Computed values

a-InGaZnO (In:Ga:Zn = 4:2:3), O atom (bonded to 1 In, 1 Ga and 2 Zn; 2.83 Å from the defect) at an O vacancy (charge +2; the missing O was bonded to 4 In; nearest metals In at 2.3 Å, In at 2.3 Å, In at 2.6 Å, In at 2.6 Å and In at 3.3 Å) / r2SCAN (remark: not checked against measurements; a learned potential made the glass; without the cell's charged background, about 0.2 eV higher per unit of positive charge; with the core hole its sign may differ) / O 1s binding energy shift in the initial-state approximation, relative to the O mean in the pristine film: 0.17 eV / O 1s binding energy shift in the initial-state approximation, relative to the same atom without the defect: 0.34 eV
a-InGaZnO (In:Ga:Zn = 1:3:6), O atom (bonded to 1 In, 1 Ga and 2 Zn; 3.50 Å from the defect) at an O vacancy (charge +2; the missing O was bonded to 2 In, 1 Ga and 1 Zn; nearest metals In at 2.0 Å, Zn at 2.2 Å, Ga at 2.3 Å, In at 2.7 Å and Zn at 3.3 Å) / r2SCAN (remark: not checked against measurements; a learned potential made the glass; includes a lasting rearrangement of the glass; without the cell's charged background, about 0.2 eV higher per unit of positive charge; with the core hole its sign may differ) / O 1s binding energy shift in the initial-state approximation, relative to the O mean in the pristine film: 0.13 eV / O 1s binding energy shift in the initial-state approximation, relative to the same atom without the defect: 0.29 eV
low-density amorphous InGaZnO4 (5.24 g/cm³), O atom (bonded to 1 In, 1 Ga and 1 Zn; 3.04 Å from the defect) at an O vacancy (charge 0; the missing O was bonded to 1 In and 2 Zn; nearest metals In at 1.7 Å, Zn at 1.7 Å, Zn at 2.9 Å, Ga at 3.1 Å and Ga at 3.3 Å) / r2SCAN (remark: not checked against measurements; a learned potential made the glass; with the core hole its sign may differ) / O 1s binding energy shift in the initial-state approximation, relative to the O mean in the pristine film: -0.29 eV / O 1s binding energy shift in the initial-state approximation, relative to the same atom without the defect: -0.22 eV
a-In-Ga-O (cation ratio In:Ga = 1:5), O atom (bonded to 1 In and 3 Ga; 3.00 Å from the defect) at an O vacancy (charge 0; the missing O was bonded to 3 Ga; nearest metals Ga at 1.5 Å, Ga at 1.6 Å, Ga at 2.2 Å, Ga at 3.5 Å and Ga at 3.9 Å) / r2SCAN (remark: not checked against measurements; a learned potential made the glass; with the core hole its sign may differ) / O 1s binding energy shift in the initial-state approximation, relative to the O mean in the pristine film: -0.51 eV / O 1s binding energy shift in the initial-state approximation, relative to the same atom without the defect: -0.16 eV
amorphous In-Ga-Zn oxide (In:Ga:Zn = 2:1:2), O atom (bonded to 2 In and 2 Zn; 3.10 Å from the defect) at an O vacancy holding one H (charge -1; as H on metal; the missing O was bonded to 1 In, 1 Ga and 1 Zn; nearest metals Ga at 1.9 Å, Zn at 1.9 Å, In at 2.2 Å, In at 3.5 Å and Ga at 3.5 Å) / r2SCAN (remark: not checked against measurements; a learned potential made the glass; it may ionize in a larger cell; metals trap two of the electrons, and in HSE06 such forms are almost never as stable as charge +1; without the cell's charged background, about 0.2 eV higher per unit of positive charge; with the core hole its sign may differ) / O 1s binding energy shift in the initial-state approximation, relative to the O mean in the pristine film: 0.02 eV / O 1s binding energy shift in the initial-state approximation, relative to the same atom without the defect: 0.29 eV
a-InGaZnO (In:Ga:Zn = 3:1:1), O atom (bonded to 1 In, 1 Ga and 1 Zn; 2.96 Å from the defect) at interstitial H (charge -1; as a hydroxyl; nearest metals Zn at 2.5 Å, Ga at 2.5 Å, Zn at 2.5 Å, In at 2.6 Å and In at 2.8 Å) / r2SCAN (remark: not checked against measurements; a learned potential made the glass; it may ionize in a larger cell; metals trap two of the electrons, and in HSE06 such forms are almost never as stable as charge +1; includes a lasting rearrangement of the glass; without the cell's charged background, about 0.2 eV higher per unit of positive charge; with the core hole its sign may differ) / O 1s binding energy shift in the initial-state approximation, relative to the O mean in the pristine film: 0.24 eV / O 1s binding energy shift in the initial-state approximation, relative to the same atom without the defect: 0.14 eV
a-InGaZnO (In:Ga:Zn = 1:2:1), O atom (bonded to 2 In, 1 Ga and 1 Zn; 3.86 Å from the defect) at an O vacancy (charge +2; the missing O was bonded to 1 In and 2 Ga; nearest metals Ga at 2.0 Å, In at 2.4 Å, Ga at 2.6 Å, Zn at 2.6 Å and In at 3.2 Å) / r2SCAN (remark: not checked against measurements; a learned potential made the glass; includes a lasting rearrangement of the glass; without the cell's charged background, about 0.2 eV higher per unit of positive charge; with the core hole its sign may differ) / O 1s binding energy shift in the initial-state approximation, relative to the O mean in the pristine film: -0.15 eV / O 1s binding energy shift in the initial-state approximation, relative to the same atom without the defect: -0.14 eV
a-In-Zn-O (cation ratio In:Zn = 1:3), O atom (bonded to 4 Zn; 3.06 Å from the defect) at an O vacancy holding one H (charge +1; as H on metal; the missing O was bonded to 4 Zn; nearest metals Zn at 1.7 Å, Zn at 2.0 Å, Zn at 2.4 Å, Zn at 2.6 Å and Zn at 3.4 Å) / r2SCAN (remark: not checked against measurements; a learned potential made the glass; includes a lasting rearrangement of the glass; without the cell's charged background, about 0.2 eV higher per unit of positive charge; with the core hole its sign may differ) / O 1s binding energy shift in the initial-state approximation, relative to the O mean in the pristine film: 0.30 eV / O 1s binding energy shift in the initial-state approximation, relative to the same atom without the defect: 0.41 eV
amorphous In-Ga-Zn oxide (In:Ga:Zn = 5:1:3), O atom (bonded to 3 In and 1 Zn; 3.38 Å from the defect) at interstitial H (charge +1; as a hydroxyl; nearest metals Zn at 2.2 Å, Ga at 2.5 Å, In at 2.7 Å, In at 2.7 Å and In at 2.7 Å) / r2SCAN (remark: not checked against measurements; a learned potential made the glass; the structure isn't a minimum in HSE06; without the cell's charged background, about 0.2 eV higher per unit of positive charge; with the core hole its sign may differ) / O 1s binding energy shift in the initial-state approximation, relative to the O mean in the pristine film: 0.01 eV / O 1s binding energy shift in the initial-state approximation, relative to the same atom without the defect: 0.20 eV
amorphous Ga2O3, O atom (bonded to 3 Ga; 2.26 Å from the defect) at an O vacancy (charge +2; the missing O was bonded to 4 Ga; nearest metals Ga at 1.9 Å, Ga at 2.1 Å, Ga at 2.4 Å, Ga at 2.6 Å and Ga at 3.1 Å) / r2SCAN (remark: not checked against measurements; a learned potential made the glass; without the cell's charged background, about 0.2 eV higher per unit of positive charge; with the core hole its sign may differ) / O 1s binding energy shift in the initial-state approximation, relative to the O mean in the pristine film: 0.37 eV / O 1s binding energy shift in the initial-state approximation, relative to the same atom without the defect: 0.69 eV
a-Ga-Zn-O (cation ratio Ga:Zn = 5:1), O atom (bonded to 3 Ga; 3.15 Å from the defect) at an O vacancy (charge +2; the missing O was bonded to 4 Ga; nearest metals Ga at 1.9 Å, Ga at 2.1 Å, Ga at 2.2 Å, Ga at 2.4 Å and Ga at 3.6 Å) / r2SCAN (remark: not checked against measurements; a learned potential made the glass; without the cell's charged background, about 0.2 eV higher per unit of positive charge; with the core hole its sign may differ) / O 1s binding energy shift in the initial-state approximation, relative to the O mean in the pristine film: -0.10 eV / O 1s binding energy shift in the initial-state approximation, relative to the same atom without the defect: 0.12 eV
a-InGaZnO (In:Ga:Zn = 5:1:6), O atom (bonded to 3 In and 1 Zn; 3.50 Å from the defect) at interstitial H (charge +1; as a hydroxyl; nearest metals In at 2.5 Å, In at 2.7 Å, In at 2.7 Å, Zn at 2.8 Å and Zn at 3.0 Å) / r2SCAN (remark: not checked against measurements; a learned potential made the glass; without the cell's charged background, about 0.2 eV higher per unit of positive charge; with the core hole its sign may differ) / O 1s binding energy shift in the initial-state approximation, relative to the O mean in the pristine film: -0.01 eV / O 1s binding energy shift in the initial-state approximation, relative to the same atom without the defect: -0.03 eV
a-InGaZnO (In:Ga:Zn = 10:1:1), O atom (bonded to 4 In; to 3 In without the defect; 2.64 Å from the defect) at an O vacancy holding two H (charge 0; as two H on metals; the missing O was bonded to 4 In; nearest metals In at 2.1 Å, In at 2.2 Å, In at 2.3 Å, In at 2.3 Å and In at 3.4 Å) / r2SCAN (remark: not checked against measurements; a learned potential made the glass; with the core hole its sign may differ) / O 1s binding energy shift in the initial-state approximation, relative to the O mean in the pristine film: -0.29 eV / O 1s binding energy shift in the initial-state approximation, relative to the same atom without the defect: -0.14 eV
a-InGaZnO (In:Ga:Zn = 1:1:2), O atom (of a hydroxyl; neighbours Ga at 1.87 Å (which has 4 O), Zn at 1.93 Å (4 O); H at 1.012 Å; 1.01 Å from the defect) at interstitial H (charge +1; as a hydroxyl; nearest metals Zn at 2.3 Å, Ga at 2.4 Å, Ga at 2.7 Å, Zn at 2.9 Å and Zn at 3.1 Å) / r2SCAN (remark: not checked against measurements; a learned potential made the glass; includes a lasting rearrangement of the glass; without the cell's charged background, about 0.2 eV higher per unit of positive charge; with the core hole its sign may differ) / O 1s binding energy shift in the initial-state approximation, relative to the O mean in the pristine film: 0.78 eV / O 1s binding energy shift in the initial-state approximation, relative to the same atom without the defect: 0.98 eV
a-InGaZnO (In:Ga:Zn = 3:1:2), O atom (bonded to 3 In and 1 Zn; 2.37 Å from the defect) at interstitial H (charge +1; as a hydroxyl; nearest metals In at 2.6 Å, In at 2.6 Å, In at 2.7 Å, In at 3.1 Å and In at 3.3 Å) / r2SCAN (remark: not checked against measurements; a learned potential made the glass; without the cell's charged background, about 0.2 eV higher per unit of positive charge; with the core hole its sign may differ) / O 1s binding energy shift in the initial-state approximation, relative to the O mean in the pristine film: 0.36 eV / O 1s binding energy shift in the initial-state approximation, relative to the same atom without the defect: 0.08 eV
amorphous In2O3, O atom (neighbours In at 2.10 Å (which has 5 O), In at 2.10 Å (5 O), In at 2.10 Å (5 O); 3.16 Å from the defect) at an O vacancy (charge +2; the missing O was bonded to 3 In; nearest metals In at 2.1 Å, In at 2.1 Å, In at 2.3 Å, In at 3.5 Å and In at 3.6 Å) / r2SCAN (remark: not checked against measurements; a learned potential made the glass; includes a lasting rearrangement of the glass; without the cell's charged background, about 0.2 eV higher per unit of positive charge; with the core hole its sign may differ) / O 1s binding energy shift in the initial-state approximation, relative to the O mean in the pristine film: 0.35 eV / O 1s binding energy shift in the initial-state approximation, relative to the same atom without the defect: 0.51 eV
amorphous In-Ga-Zn oxide (In:Ga:Zn = 1:3:2), O atom (of a hydroxyl; neighbours Ga at 1.90 Å (which has 4 O), Ga at 1.96 Å (4 O); H at 0.991 Å; 0.99 Å from the defect) at interstitial H (charge -1; as a hydroxyl; nearest metals Ga at 2.4 Å, Ga at 2.5 Å, Ga at 2.5 Å, Ga at 2.7 Å and In at 3.3 Å) / r2SCAN (remark: not checked against measurements; a learned potential made the glass; it may ionize in a larger cell; metals trap two of the electrons, and in HSE06 such forms are almost never as stable as charge +1; without the cell's charged background, about 0.2 eV higher per unit of positive charge; with the core hole its sign may differ) / O 1s binding energy shift in the initial-state approximation, relative to the O mean in the pristine film: 0.76 eV / O 1s binding energy shift in the initial-state approximation, relative to the same atom without the defect: 1.32 eV
a-Ga-Zn-O (cation ratio Ga:Zn = 1:1), O atom (bonded to 1 Ga and 2 Zn; 2.60 Å from the defect) at an O vacancy holding one H (charge -1; as H on metal; the missing O was bonded to 2 Ga and 2 Zn; nearest metals Ga at 1.5 Å, Ga at 1.6 Å, Zn at 1.9 Å, Zn at 2.4 Å and Zn at 2.9 Å) / r2SCAN (remark: not checked against measurements; a learned potential made the glass; metals trap two of the electrons, and in HSE06 such forms are almost never as stable as charge +1; without the cell's charged background, about 0.2 eV higher per unit of positive charge; with the core hole its sign may differ) / O 1s binding energy shift in the initial-state approximation, relative to the O mean in the pristine film: -0.47 eV / O 1s binding energy shift in the initial-state approximation, relative to the same atom without the defect: -0.34 eV